Calculated properties

| compound | symmetry | system | theory | remark | result |
|---|---|---|---|---|---|
| O-covered buckled-dimer Si0.5Ge0.5(100)-p(2×2) (9.8 O per nm², starting from the bare surface) | - | removal of one surface atom as SiO(g), 1.23 nm² cell | r2SCAN+rVV10 | not checked against measurements; a rebuilt layer, which a real surface needn't reach; an upper bound; one random arrangement of the alloy | E_rem, lowest value among the sites found, any ligands sourced from the surface 4.64 eV |
| beryllium-doped Hf0.5Zr0.5O2 in the polar Pca2_1 phase, Be on 3.12% of cation sites with compensating V_O on 1.56% of O sites | - | (111) film at -2% biaxial strain, one quasi-random Zr16Hf15BeO63 cell, uniform polarization reversal through the tetragonal structure | r2SCAN+rVV10 | this method missed its lab check; the tetragonal structure is distorted; real films switch at far lower fields | intrinsic coercive field from the maximum slope of the switching path, forward 14.5 MV/cm; ideal coercive field from the steepest point of the switching energy profile, backward 7.5 MV/cm |
| S diffusion in bulk hcp Ru | - | - | DFT (r2SCAN) | this method missed its lab check | diffusion activation energy Q, including any defect formation 2.99 eV |
| pristine InAs(110) surface | - | etch step (*As)(*AsH)(*F)InF2 → the surface without it + InF3(g) (InF3 leaving; once the site has reacted with 3 HF), 1.57 nm² cell | RPBE//r2SCAN+rVV10 | not checked against measurements; it's only for a move to another site; the saddle may be that of another motion | activation energy barrier 0.70 eV; reverse barrier from the adsorbed products 0.94 eV; overall barrier including desorption (largest rise from any state to a later one) 1.40 eV |
| cubic ruthenium monosilicide | Pm-3m | freestanding 3.06-nm-thick (100)-oriented thin film, 21 atomic layers, both faces Si-terminated | DFT (r2SCAN) | - | N(E_F) 0.250 states/(eV atom) |
| [LaF2(OH)(H2O)5] in aqueous solution | - | distorted square antiprismatic, singlet | B3LYP-D4/C-PCM with no outer waters | - | shortest La–F bond distance 2.307 Å; maximum La–F bond length 2.312 Å; La–O(hydroxide) bond distance 2.553 Å; shortest lanthanum–water bond length 2.683 Å; greatest lanthanum–oxygen bond length to an aqua ligand 2.947 Å |
| protolytic elimination of CH4 from Ga(CH3)F2 + HF to form GaF3 in the gas phase | - | - | CCSD(T)//ωB97X-D3(BJ) | - | enthalpy change from reactants to products at 298 K -53.1 kJ/mol |
| Pd diffusion along the coincidence interface of Ru(0001) with Ti-terminated TiN(111) | - | matched at 16:13 surface cells, rotated by 13.9°, TiN strained by 0.3% and 0.3% | DFT (r2SCAN) | this method missed its lab check; an idealized interface | Pd–V pair migration energy along [2-1-10] (Ru sites) 2.40 eV; Pd–V pair migration energy along [01-10] (Ru sites) 2.40 eV |
| non-crystalline In–Ga–Zn oxide with [In]:[Ga]:[Zn] = 1:3:2 | - | O atom (bonded to 3 Ga; to 2 Ga and 1 Zn without the defect; 2.01 Å from the defect) at an O vacancy (charge +2; the missing O was bonded to 2 Ga and 1 Zn; nearest metals Ga at 1.9 Å, Zn at 2.1 Å, Ga at 2.6 Å, Ga at 3.2 Å and Zn at 3.3 Å) | DFT (r2SCAN) | not checked against measurements; a learned potential made the glass; without the cell's charged background, about 0.2 eV higher per unit of positive charge; with the core hole its sign may differ | initial-state O 1s core-level binding energy shift relative to the O average in the defect-free film 0.75 eV; initial-state oxygen 1s core-electron binding energy minus that of the same atom without the defect 0.79 eV |
| (111) facet of BaF2 | - | reaction Ba* + 2 F* + 2 H2(g) → Ba vacancy + BaH2(g) + 2 HF(g) at a top Ba atom (originally bonded to 7 F), 1.48 nm² cell | r2SCAN+rVV10 | this method missed its lab check on which materials etch | overall reaction energy per atom removed 10.86 eV |
| amorphous Hf2Si2O5N2 | - | reaction Si-O + HBr → Si-Br + H-O of one molecule with one Si-O bond, mean over 3 typical bonds | rev-vdW-DF2 on r2SCAN+rVV10 geometries | the same calculation in r2SCAN+rVV10 missed its lab check on reaction energies; a learned potential made the glass; the search is unsure in glasses with a metal; many such bonds gave no path; at some sites the attacked bond doesn't fully break | reaction energy relative to the gas-phase molecule and the pristine glass (negative = exothermic) 1.03 eV |
| [Ru(HSO4)(H2O)5]+ (solvent: water) | - | octahedral, singlet, ligand bound by 1 sulfuryl O, protonated at sulfuryl O; ligand, in any protonation state: sulfate | B3LYP-D4/C-PCM with no outer waters | - | O–H distance for the bond involving the most positive hydrogen atom 0.974 Å; zero-point energy 412.2 kJ/mol; co-ordination number of the ruthenium centre 6 |
| Mo(110) with one atom added on the surface | - | reaction Mo(CO)2* → Mo(CO)2(g) at the added Mo atom (originally bonded to 4 Mo), 1.75 nm² cell | r2SCAN+rVV10 | not checked against measurements; a state may be metastable | energy change on desorption of the etch product 7.38 eV |
| single Fe adatom on hydroxylated monoclinic HfO2(-111), with 2.3 terminal OH and 2.3 bridging OH per nm² | - | unreacted with the surface | DFT-PBEsol | the same calculation in r2SCAN+rVV10 missed its lab check | E_b = E_slab + E_atom − E_slab+atom 2.14 eV |
| α-cristobalite SiO2(101) with 4.9 single silanols per nm² | - | reaction O-VO(OiPr)2* → O-VHO(OiPr)* + Me2C=O (β-hydride elimination; following O-H* + VO(OiPr)3 → O-VO(OiPr)2* + iPrOH; the grafted V is bonded to one O of the surface), 1.63 nm² cell | r2SCAN+rVV10 | not checked against measurements | barrier height 2.00 eV; reverse barrier from the adsorbed products 0.32 eV; overall energy barrier including desorption (largest rise from any state to a later one) 2.62 eV |
| reaction Ru(C6H6)(chd)* → Ru(cyclo[CH2CHCHCHCHCH])(C6H6)* + H* on Al-terminated RuAl(100) precovered with 1.2 chd per nm² | - | 1.61 nm² cell, chd: 1,3-cyclohexadiene | RPBE//rev-vdW-DF2 | the reactant is unbound in this method, so this means little | activation energy (E_a) relative to the adsorbed reactant state 1.63 eV |